Relaxed structures from a DFT study of W on Ge's site at the 90° Shockley partial in Ge (Fd-3m)

They can include metastable forms and reference structures, such as a clean host or a free molecule. Learned potentials proposed many of the starting structures, and made any amorphous part.

The defect in the dipole's cell (Ge575W, net moment 2 μB), relaxed in r2SCAN:
576
Lattice="19.6782 -19.7375 0.0104 21.9969 19.7375 -0.0297 0 0 16.0607" pbc="T T T"
Ge 20.504 -16.854 0.015
Ge 22.785 -16.017 0.013
Ge 15.736 -13.563 0.012
Ge 22.695 -13.559 0.009
Ge 18.054 -12.736 0.013
Ge 24.974 -12.693 0.006
Ge 11.013 -10.297 0.018
Ge 18.023 -10.269 0.009
Ge 24.947 -10.251 0.003
Ge 20.345 -9.45 0.007
Ge 20.375 -6.987 0.008
Ge 27.269 -6.994 -0.006
Ge 15.733 -6.159 0.002
Ge 22.7 -6.164 0.003
Ge 29.576 -6.192 0.016
Ge 8.613 -6.144 0.009
Ge 15.835 -3.689 0.002
Ge 22.805 -3.702 0.004
Ge 29.611 -3.747 0.025
Ge 3.828 -2.877 0.02
Ge 18.208 -2.879 0.002
Ge 25.138 -2.88 -0.005
Ge 18.522 -0.426 0.009
Ge 1.127 0.416 0.031
Ge 20.857 0.417 -0.011
Ge 35.525 2.821 0.004
Ge 7.672 2.918 -0.005
Ge 21.153 2.87 0.001
Ge 14.358 3.019 0.016
Ge 30.622 3.584 0.039
Ge 23.5 3.7 0
Ge 37.827 3.709 -0.005
Ge 16.661 3.765 0.003
Ge 30.652 6.087 0.014
Ge 16.721 6.201 0.006
Ge 23.61 6.163 -0.002
Ge 33 6.935 -0.011
Ge 19.027 7.005 -0.003
Ge 25.952 6.974 0.001
Ge 25.984 9.444 -0.003
Ge 12.156 9.457 -0.013
Ge 19.046 9.453 0.002
Ge 14.454 10.256 0.025
Ge 21.349 10.284 0.002
Ge 28.318 10.26 0.01
Ge 21.315 12.741 -0.008
Ge 28.29 12.739 -0.005
Ge 16.719 13.508 -0.015
Ge 23.62 13.565 -0.012
Ge 23.522 16.025 -0.013
Ge 18.892 16.84 -0.013
Ge 3.493 -0.413 0.082
Ge 7.949 0.45 0.072
Ge 14.431 12.688 0.056
Ge 31.921 -2.985 0.152
Ge 13.925 0.642 0.274
Ge 32.483 -0.643 0.68
Ge 11.605 0.649 1.304
Ge 34.792 -0.63 1.722
Ge 11.043 3.002 1.841
Ge 12.199 -6.082 1.943
Ge 12.234 -3.577 1.874
Ge 24.341 0.405 1.937
Ge 8.715 7.068 1.937
Ge 17.047 -16.851 2.022
Ge 19.341 -16.013 2.024
Ge 19.235 -13.556 2.018
Ge 26.124 -13.526 1.998
Ge 14.506 -12.794 2.018
Ge 21.538 -12.731 2.015
Ge 14.505 -10.297 2.01
Ge 21.504 -10.274 2.011
Ge 28.375 -10.249 1.982
Ge 16.843 -9.463 2.019
Ge 30.688 -9.494 2.002
Ge 9.841 -9.437 2.025
Ge 23.807 -9.439 2.012
Ge 30.682 -7.076 2.008
Ge 16.876 -6.983 2.022
Ge 23.835 -6.988 2.011
Ge 9.845 -6.926 2.012
Ge 19.221 -6.17 2.017
Ge 26.145 -6.17 2.003
Ge 5.033 -3.688 2.034
Ge 19.328 -3.703 2.02
Ge 26.237 -3.717 2.005
Ge 35.221 -3.019 2.009
Ge 21.677 -2.876 2.009
Ge 28.549 -2.913 2.042
Ge 7.355 -2.827 2.043
Ge 14.679 -2.816 1.987
Ge 28.808 -0.451 1.96
Ge 21.968 -0.421 1.99
Ge 17.492 0.424 2.038
Ge 39.368 0.423 1.986
Ge 4.264 2.887 2.014
Ge 17.719 2.881 2.015
Ge 24.659 2.858 1.994
Ge 34.173 3.531 2
Ge 27.054 3.644 1.989
Ge 20.041 3.705 2.01
Ge 6.508 3.769 1.98
Ge 13.272 3.898 1.997
Ge 27.129 6.127 1.996
Ge 34.161 6.053 1.993
Ge 20.146 6.163 2.006
Ge 13.299 6.303 2.01
Ge 29.492 6.92 2.038
Ge 15.609 7.034 2.014
Ge 22.467 6.993 2.005
Ge 29.51 9.425 2.015
Ge 15.61 9.461 2.025
Ge 22.503 9.454 2.004
Ge 17.903 10.281 2.008
Ge 24.823 10.28 2.002
Ge 17.864 12.725 2.006
Ge 24.794 12.747 2
Ge 20.151 13.558 1.999
Ge 27.115 13.58 2.003
Ge 20.051 16.008 1.991
Ge 22.33 16.848 1.992
Ge 22.016 19.311 2.002
Ge 32.969 -6.28 2.102
Ge 15.178 -0.385 2.085
Ge 4.668 0.436 2.088
Ge 31.712 2.761 2.113
Ge 32.955 -3.857 2.161
Ge 7.083 -0.355 2.196
Ge 31.102 0.353 2.415
Ge 11.741 -0.357 3.607
Ge 35.758 0.354 3.826
Ge 11.131 -2.765 3.909
Ge 38.172 -0.434 3.934
Ge 27.665 0.38 3.938
Ge 9.886 3.854 3.861
Ge 9.872 6.278 3.921
Ge 20.513 -16.849 4.031
Ge 22.791 -16.009 4.031
Ge 15.728 -13.583 4.021
Ge 22.691 -13.558 4.023
Ge 18.049 -12.75 4.023
Ge 24.978 -12.728 4.017
Ge 11.011 -10.304 4.026
Ge 18.023 -10.283 4.021
Ge 24.939 -10.284 4.015
Ge 20.344 -9.46 4.019
Ge 27.231 -9.466 3.998
Ge 13.338 -9.428 4.008
Ge 20.377 -6.998 4.018
Ge 27.234 -7.039 4.009
Ge 13.352 -6.923 3.985
Ge 29.544 -6.307 4.013
Ge 22.697 -6.167 4.016
Ge 8.683 -6.056 4.03
Ge 15.715 -6.13 4.027
Ge 29.571 -3.902 4.026
Ge 36.334 -3.771 4.043
Ge 22.802 -3.71 4.012
Ge 15.789 -3.648 4.034
Ge 8.67 -3.534 4.023
Ge 3.799 -2.887 4.031
Ge 18.184 -2.864 4.029
Ge 25.124 -2.887 4.007
Ge 3.475 -0.423 4.036
Ge 25.351 -0.431 3.983
Ge 1.148 0.426 4.01
Ge 20.874 0.416 4.033
Ge 28.165 2.812 4.035
Ge 35.487 2.825 3.98
Ge 14.293 2.908 3.981
Ge 21.166 2.87 4.014
Ge 7.621 3.017 4.014
Ge 16.606 3.711 4.018
Ge 23.515 3.697 4.002
Ge 37.809 3.686 3.989
Ge 16.698 6.165 4.02
Ge 23.622 6.166 4.007
Ge 32.999 6.924 4.011
Ge 19.009 6.982 4.013
Ge 25.967 6.979 4.002
Ge 12.159 7.072 4.014
Ge 19.035 9.434 4.01
Ge 12.15 9.49 4.02
Ge 26.003 9.46 4.005
Ge 14.463 10.245 4.038
Ge 21.338 10.272 4.001
Ge 28.342 10.294 4.012
Ge 21.305 12.73 4.007
Ge 28.338 12.792 4.005
Ge 16.717 13.524 4.024
Ge 23.609 13.554 4.006
Ge 23.502 16.011 3.999
Ge 18.898 16.853 3.995
Ge 18.502 -0.41 4.086
Ge 14.035 0.446 4.063
Ge 30.609 3.574 4.148
Ge 30.645 6.079 4.08
Ge 14.447 12.667 4.075
Ge 31.8 -3.005 4.182
Ge 8.049 0.628 4.3
Ge 31.238 -0.653 4.719
Ge 10.359 0.64 5.341
Ge 28.917 -0.646 5.749
Ge 39.348 0.412 5.941
Ge 10.921 2.982 5.87
Ge 17.017 -16.863 6.032
Ge 19.32 -16.028 6.036
Ge 19.224 -13.567 6.034
Ge 26.123 -13.51 6.039
Ge 14.553 -12.741 6.028
Ge 21.528 -12.742 6.032
Ge 14.528 -10.263 6.014
Ge 21.493 -10.285 6.03
Ge 28.384 -10.259 6
Ge 23.796 -9.458 6.022
Ge 30.684 -9.461 6.037
Ge 9.843 -9.443 6.035
Ge 16.861 -9.447 6.025
Ge 16.892 -6.978 6.022
Ge 23.817 -7.01 6.025
Ge 30.679 -7.041 6.045
Ge 9.845 -6.937 6.033
Ge 19.233 -6.168 6.024
Ge 26.122 -6.205 6.017
Ge 12.193 -6.091 6.009
Ge 26.183 -3.769 6.02
Ge 5.015 -3.71 6.027
Ge 19.342 -3.706 6.023
Ge 12.222 -3.587 5.984
Ge 28.485 -3.024 6.007
Ge 21.69 -2.876 6.022
Ge 35.17 -2.92 6.028
Ge 7.317 -2.822 6.019
Ge 34.893 -0.452 5.951
Ge 21.985 -0.424 6.033
Ge 24.321 0.417 6.012
Ge 4.27 2.9 6.028
Ge 17.705 2.873 6.028
Ge 24.639 2.869 6.017
Ge 13.231 3.742 5.997
Ge 20.037 3.697 6.019
Ge 27.01 3.685 6.02
Ge 34.315 3.665 6.025
Ge 6.52 3.793 6.042
Ge 34.231 6.141 6.014
Ge 13.265 6.188 6.006
Ge 20.143 6.159 6.021
Ge 27.111 6.155 6.021
Ge 8.732 7.046 5.956
Ge 15.572 6.989 6.028
Ge 22.469 6.982 6.016
Ge 15.587 9.428 6.043
Ge 22.498 9.446 6.001
Ge 29.506 9.45 6.024
Ge 17.886 10.248 6.013
Ge 24.822 10.264 6.014
Ge 17.867 12.691 6.016
Ge 24.788 12.732 6.01
Ge 20.141 13.569 6.003
Ge 27.106 13.561 6.011
Ge 20.056 16.024 6.006
Ge 22.339 16.854 6.007
Ge 22.037 19.321 5.981
Ge 32.978 -6.267 6.088
Ge 32.953 -3.845 6.142
Ge 14.634 -2.815 6.067
Ge 6.803 -0.384 6.129
Ge 4.5 0.433 6.068
Ge 17.321 0.429 6.095
Ge 31.991 2.799 6.138
Ge 29.466 6.962 6.052
Ge 14.895 -0.347 6.202
Ge 32.614 0.386 6.433
Ge 10.229 -0.389 7.62
Ge 10.852 -2.802 7.915
Ge 27.948 0.343 7.85
Ge 36.039 0.382 7.924
Ge 9.889 3.842 7.911
Ge 20.504 -16.854 8.045
Ge 22.785 -16.017 8.043
Ge 15.736 -13.563 8.042
Ge 22.695 -13.559 8.04
Ge 18.054 -12.736 8.044
Ge 24.974 -12.693 8.037
Ge 11.01 -10.297 8.046
Ge 18.022 -10.269 8.04
Ge 24.948 -10.251 8.033
Ge 13.346 -9.454 8.024
Ge 20.344 -9.45 8.038
Ge 27.249 -9.433 8.008
Ge 13.378 -6.966 8
Ge 20.375 -6.987 8.038
Ge 27.269 -6.993 8.025
Ge 15.733 -6.16 8.032
Ge 22.7 -6.164 8.034
Ge 29.576 -6.192 8.047
Ge 8.614 -6.143 8.039
Ge 36.323 -3.795 8.01
Ge 8.529 -3.666 8.027
Ge 15.834 -3.69 8.032
Ge 22.805 -3.702 8.034
Ge 18.207 -2.88 8.032
Ge 25.137 -2.878 8.025
Ge 18.522 -0.428 8.039
Ge 25.522 -0.434 7.958
Ge 38.342 -0.433 7.985
Ge 20.857 0.415 8.019
Ge 28.209 2.811 7.986
Ge 35.526 2.82 8.034
Ge 7.672 2.919 8.025
Ge 21.152 2.866 8.03
Ge 14.356 3.019 8.046
Ge 23.503 3.689 8.024
Ge 37.827 3.708 8.026
Ge 16.659 3.764 8.033
Ge 30.651 6.088 8.044
Ge 16.72 6.2 8.036
Ge 23.614 6.151 8.024
Ge 9.865 6.263 7.965
Ge 32.999 6.935 8.019
Ge 12.163 7.037 8.008
Ge 19.025 7.005 8.03
Ge 25.953 6.974 8.03
Ge 25.999 9.445 8.021
Ge 12.158 9.457 8.016
Ge 19.036 9.454 8.026
Ge 21.343 10.297 8.004
Ge 28.33 10.261 8.033
Ge 28.291 12.74 8.025
Ge 21.308 12.758 8.009
Ge 16.72 13.507 8.015
Ge 23.619 13.567 8.019
Ge 23.523 16.027 8.017
Ge 18.894 16.837 8.014
Ge 29.611 -3.747 8.056
Ge 3.829 -2.875 8.05
Ge 3.494 -0.411 8.112
Ge 1.127 0.417 8.061
Ge 7.95 0.451 8.101
Ge 30.622 3.584 8.069
Ge 14.457 10.255 8.053
Ge 14.433 12.687 8.087
Ge 31.921 -2.985 8.183
Ge 13.924 0.641 8.305
Ge 32.483 -0.643 8.711
Ge 11.604 0.649 9.334
Ge 34.793 -0.631 9.753
Ge 12.233 -3.578 9.905
Ge 11.042 3.002 9.871
Ge 19.235 -13.556 10.048
Ge 26.124 -13.526 10.029
Ge 14.505 -12.794 10.048
Ge 21.538 -12.731 10.045
Ge 14.503 -10.297 10.04
Ge 21.504 -10.274 10.042
Ge 28.377 -10.248 10.012
Ge 16.842 -9.463 10.049
Ge 30.69 -9.494 10.032
Ge 23.807 -9.439 10.042
Ge 30.683 -7.076 10.039
Ge 23.835 -6.987 10.041
Ge 9.845 -6.927 10.042
Ge 19.221 -6.17 10.047
Ge 26.145 -6.169 10.033
Ge 12.198 -6.083 9.973
Ge 26.237 -3.716 10.035
Ge 35.222 -3.019 10.039
Ge 21.677 -2.876 10.039
Ge 14.677 -2.819 10.017
Ge 28.807 -0.45 9.99
Ge 21.968 -0.421 10.02
Ge 24.341 0.404 9.967
Ge 39.367 0.421 10.017
Ge 4.264 2.888 10.045
Ge 17.709 2.871 10.045
Ge 24.66 2.858 10.024
Ge 34.172 3.531 10.03
Ge 27.054 3.646 10.019
Ge 20.03 3.685 10.041
Ge 6.508 3.769 10.01
Ge 13.271 3.898 10.027
Ge 20.131 6.138 10.037
Ge 27.128 6.128 10.027
Ge 34.161 6.053 10.023
Ge 13.299 6.303 10.041
Ge 15.608 7.034 10.044
Ge 22.452 6.965 10.036
Ge 8.716 7.068 9.967
Ge 29.511 9.425 10.045
W 22.501 9.453 10.033
Ge 17.902 10.281 10.038
Ge 24.847 10.285 10.035
Ge 17.866 12.725 10.037
Ge 24.802 12.759 10.03
Ge 20.153 13.559 10.03
Ge 27.123 13.59 10.033
Ge 20.051 16.009 10.022
Ge 22.33 16.848 10.022
Ge 22.016 19.311 10.032
Ge 17.047 -16.852 10.052
Ge 19.34 -16.013 10.054
Ge 9.841 -9.437 10.055
Ge 16.876 -6.983 10.052
Ge 32.97 -6.281 10.132
Ge 5.036 -3.68 10.064
Ge 19.328 -3.703 10.051
Ge 28.549 -2.912 10.072
Ge 7.359 -2.823 10.073
Ge 15.175 -0.389 10.115
Ge 4.669 0.436 10.118
Ge 17.488 0.416 10.069
Ge 31.712 2.762 10.144
Ge 29.491 6.92 10.068
Ge 15.61 9.462 10.056
Ge 32.956 -3.858 10.192
Ge 7.085 -0.352 10.227
Ge 31.101 0.353 10.445
Ge 11.74 -0.357 11.638
Ge 11.131 -2.765 11.94
Ge 35.758 0.353 11.857
Ge 9.886 3.855 11.892
Ge 24.978 -12.728 12.047
Ge 24.939 -10.284 12.045
Ge 20.344 -9.46 12.049
Ge 27.232 -9.466 12.028
Ge 13.336 -9.428 12.039
Ge 20.377 -6.998 12.049
Ge 27.234 -7.039 12.039
Ge 13.352 -6.924 12.016
Ge 29.544 -6.307 12.043
Ge 22.697 -6.167 12.047
Ge 22.802 -3.71 12.043
Ge 25.124 -2.885 12.038
Ge 25.351 -0.428 12.015
Ge 38.173 -0.436 11.965
Ge 1.148 0.426 12.041
Ge 27.665 0.381 11.968
Ge 35.487 2.824 12.01
Ge 14.292 2.907 12.012
Ge 21.165 2.867 12.046
Ge 7.62 3.018 12.045
Ge 16.604 3.71 12.048
Ge 23.518 3.686 12.038
Ge 37.809 3.686 12.019
Ge 23.627 6.153 12.042
Ge 9.872 6.278 11.951
Ge 32.999 6.924 12.041
Ge 19.006 6.981 12.042
Ge 25.969 6.979 12.033
Ge 12.159 7.072 12.045
Ge 19.023 9.435 12.048
Ge 26.022 9.461 12.042
Ge 21.3 12.745 12.048
Ge 28.34 12.793 12.036
Ge 23.608 13.556 12.036
Ge 23.503 16.013 12.03
Ge 18.9 16.85 12.029
Ge 20.513 -16.849 12.061
Ge 22.791 -16.009 12.062
Ge 15.728 -13.583 12.051
Ge 22.691 -13.558 12.053
Ge 18.048 -12.75 12.053
Ge 11.008 -10.304 12.058
Ge 18.022 -10.283 12.051
Ge 8.684 -6.055 12.061
Ge 15.714 -6.131 12.057
Ge 29.571 -3.902 12.056
Ge 36.334 -3.772 12.074
Ge 15.789 -3.649 12.065
Ge 8.671 -3.533 12.054
Ge 3.8 -2.885 12.062
Ge 18.184 -2.865 12.06
Ge 3.475 -0.421 12.067
Ge 18.501 -0.412 12.117
Ge 14.034 0.445 12.094
Ge 20.874 0.413 12.064
Ge 28.164 2.813 12.066
Ge 30.645 6.08 12.111
Ge 16.697 6.164 12.05
Ge 12.151 9.49 12.052
Ge 14.464 10.245 12.071
Ge 21.33 10.282 12.06
Ge 28.358 10.296 12.05
Ge 14.449 12.667 12.106
Ge 16.719 13.524 12.054
Ge 31.8 -3.005 12.212
Ge 30.609 3.574 12.179
Ge 8.049 0.629 12.331
Ge 31.237 -0.653 12.749
Ge 10.359 0.64 13.372
Ge 28.917 -0.646 13.779
Ge 10.921 2.982 13.9
Ge 14.528 -10.263 14.044
Ge 28.384 -10.259 14.031
Ge 26.122 -6.205 14.047
Ge 12.193 -6.091 14.04
Ge 12.221 -3.588 14.015
Ge 28.485 -3.024 14.037
Ge 34.892 -0.452 13.982
Ge 24.321 0.417 14.046
Ge 39.348 0.412 13.972
Ge 13.231 3.742 14.028
Ge 20.037 3.697 14.049
Ge 34.231 6.141 14.044
Ge 13.265 6.188 14.037
Ge 20.143 6.159 14.048
Ge 8.732 7.047 13.986
Ge 22.469 6.981 14.046
Ge 24.822 10.264 14.044
Ge 17.867 12.691 14.047
Ge 24.789 12.732 14.039
Ge 27.107 13.561 14.042
Ge 20.056 16.024 14.043
Ge 22.339 16.854 14.039
Ge 22.037 19.321 14.012
Ge 17.017 -16.862 14.063
Ge 19.32 -16.027 14.066
Ge 19.224 -13.567 14.064
Ge 26.123 -13.51 14.069
Ge 14.553 -12.741 14.058
Ge 21.528 -12.742 14.063
Ge 21.492 -10.285 14.06
Ge 23.796 -9.458 14.052
Ge 30.683 -9.461 14.067
Ge 9.844 -9.443 14.07
Ge 16.861 -9.447 14.056
Ge 16.892 -6.978 14.053
Ge 23.816 -7.011 14.055
Ge 30.679 -7.04 14.075
Ge 9.845 -6.938 14.065
Ge 32.978 -6.267 14.118
Ge 19.233 -6.168 14.055
Ge 26.182 -3.769 14.05
Ge 5.015 -3.71 14.058
Ge 19.343 -3.706 14.054
Ge 21.69 -2.876 14.053
Ge 35.169 -2.92 14.058
Ge 7.317 -2.822 14.05
Ge 14.633 -2.815 14.098
Ge 21.985 -0.424 14.065
Ge 4.5 0.433 14.099
Ge 17.321 0.428 14.126
Ge 4.27 2.9 14.059
Ge 17.705 2.873 14.058
Ge 24.639 2.869 14.057
Ge 27.01 3.685 14.052
Ge 34.314 3.665 14.055
Ge 6.519 3.793 14.073
Ge 27.111 6.155 14.052
Ge 15.572 6.988 14.059
Ge 29.467 6.962 14.084
Ge 15.586 9.428 14.077
Ge 22.498 9.445 14.06
Ge 29.507 9.45 14.066
Ge 17.885 10.248 14.057
Ge 20.142 13.568 14.053
Ge 32.953 -3.845 14.172
Ge 6.803 -0.384 14.159
Ge 14.894 -0.347 14.233
Ge 31.991 2.799 14.167
Ge 32.614 0.387 14.463
Ge 10.228 -0.39 15.651
Ge 10.851 -2.802 15.946
Ge 27.949 0.342 15.881
Ge 9.889 3.842 15.942
Ge 27.248 -9.433 16.038
Ge 13.379 -6.965 16.031
Ge 36.322 -3.795 16.041
Ge 25.523 -0.435 15.99
Ge 38.341 -0.431 16.016
Ge 36.038 0.383 15.955
Ge 28.21 2.81 16.017
Ge 9.864 6.263 15.996
Ge 12.163 7.037 16.039
Ge 13.348 -9.454 16.055
Ge 8.528 -3.667 16.059
